Simulation summary

With DFT-LDA, we obtain for InBAs2 [P-4m2] (+3% biaxial strain in the (001) plane) a volume per atom of 20.3 Å3/atom.